* SnSTe (R3m): DFT-LDA density of electronic states g(E) within roughly 0.2 eV on either side of the Fermi level 0.635 states/eV per atom, Fermi velocity averaged over the Fermi surface 6.374 10⁵ m/s
* Pb2Si (Imm2), +1.5% uniaxial strain along [100]: DFT (r2SCAN) density of electronic states g(E) within roughly 0.2 eV on either side of the Fermi level 0.173 states/eV per atom, elastic strain energy 1.014 meV atom⁻¹, uniaxial stress (tension positive) 0.687 GPa
* MnFe3 (P-6m2): DFT (PBEsol) density of electronic states g(E) within roughly 0.2 eV on either side of the Fermi level 1.179 states/eV per atom, Fermi velocity averaged over the Fermi surface 3.227 10⁵ m/s
* CoSe (cobalt(II) selenide) (P63/mmc): DFT (PBE) density of electronic states g(E) within roughly 0.2 eV on either side of the Fermi level 1.009 states/eV per atom, Fermi velocity averaged over the Fermi surface 3.369 10⁵ m/s
* Sb (antimony) (Fm-3m): DFT (PBE) density of electronic states g(E) within roughly 0.2 eV on either side of the Fermi level 0.719 states/eV per atom, Fermi velocity averaged over the Fermi surface 13.43 10⁵ m/s
* ZrWTaC3 (P3m1): DFT (PBE) density of electronic states g(E) within roughly 0.2 eV on either side of the Fermi level 0.341 states/eV per atom
* Ta2NbN3 (Cm), -1.6% biaxial strain in the (001) plane: DFT-LDA (remark: doubtful) density of electronic states g(E) within roughly 0.2 eV on either side of the Fermi level 0.059 states/eV per atom
* gamma-molybdenum monocarbide, at 6 GPa: DFT-LDA density of electronic states g(E) within roughly 0.2 eV on either side of the Fermi level 0.205 states/eV per atom, Fermi velocity averaged over the Fermi surface 5.848 10⁵ m/s
* Ni4SiGe3 (Pm), -2.4% biaxial strain in the (100) plane, other dimensions held: DFT (PBEsol) density of electronic states g(E) within roughly 0.2 eV on either side of the Fermi level 0.250 states/eV per atom, elastic strain energy 18.36 meV atom⁻¹, mean in-plane stress (negative in compression) -9.637 GPa
* GaAlNSb (P3m1): r2SCAN+rVV10 (remark: doubtful) density of electronic states g(E) within roughly 0.2 eV on either side of the Fermi level 0.266 states/eV per atom, Fermi velocity averaged over the Fermi surface 8.344 10⁵ m/s
* Ti4Al2CN (P-3m1), -0.5% biaxial strain in the (0001) plane: DFT (PBEsol) density of electronic states g(E) within roughly 0.2 eV on either side of the Fermi level 0.438 states/eV per atom, elastic strain energy 0.635 meV atom⁻¹, mean in-plane stress (negative in compression) -1.571 GPa
* Ba2NbPbO6 (P4/mmm): DFT-LDA density of electronic states g(E) within roughly 0.2 eV on either side of the Fermi level 0.083 states/eV per atom